Computed values

Crystal; Case; Theory; Remark; Result
polar o-phase (Pca21) Hf₀.₅Zr₀.₅O₂ (111) film with 4 layers of metal ions and vacuum on both sides; c as the polar axis, Hf and Zr alternating plane by plane, 1 by 2 supercell of area 91 Å² with 1 O²⁻ shifted to its positive face from its negative face; r²SCAN+rVV10; not checked against measurements; "change from the bulk in the spacing between cation layers 1 and 2 (counted from the polarization's positive face) 1.5 %; change from the bulk in the spacing between cation layers 2 and 3 (counted from the polarization's positive face) -0.2 %; change from the bulk in the spacing between cation layers 3 and 4 (counted from the polarization's positive face) -0.1 %"
free-standing (100) slab of tetragonal (P42/nmc) HfO₂ with 8 cation layers; 2 oxygen per 37 Å² of each face exchanged for 2 fluorine apiece, indices for lattice parameters 3.6, 3.6 and 5.2 Å; r²SCAN+rVV10; "not checked against measurements; it may have no barrier to the lower form; only metastable"; "change from the bulk in the spacing between cation layers 1 and 2 (counted from the surface, mean of both faces) -5.0 %; change from the bulk in the spacing between cation layers 2 and 3 (counted from the surface, mean of both faces) 1.6 %; change from the bulk in the spacing between cation layers 3 and 4 (counted from the surface, mean of both faces) -1.2 %; change from the bulk in the spacing between cation layers 4 and 5 (counted from the surface, mean of both faces) 1.3 %"
a free-standing (100) film of 6 cation layers cut from monoclinic (P21/c) ZrO2; with 1 × (O replaced by NH) on each face per 28 Å² cell; r²SCAN+rVV10; not checked against measurements; "change from the bulk in the spacing between cation layers 1 and 2 (counted from the surface, mean of both faces) -5.3 %; change from the bulk in the spacing between cation layers 2 and 3 (counted from the surface, mean of both faces) -0.3 %; change from the bulk in the spacing between cation layers 3 and 4 (counted from the surface, mean of both faces) -0.3 %"
10-cation-layer rutile (P42/mnm) TiO₂(001) slab in vacuum; (2×2) cell, NH-for-O substitution at a coverage of 4 per 84 Å² on each side; r²SCAN+rVV10; not checked against measurements; "change from the bulk in the spacing between cation layers 1 and 2 (counted from the surface, mean of both faces) -22.0 %; change from the bulk in the spacing between cation layers 2 and 3 (counted from the surface, mean of both faces) 11.4 %; change from the bulk in the spacing between cation layers 3 and 4 (counted from the surface, mean of both faces) -6.6 %; change from the bulk in the spacing between cation layers 4 and 5 (counted from the surface, mean of both faces) 7.0 %; change from the bulk in the spacing between cation layers 5 and 6 (counted from the surface, mean of both faces) -5.1 %"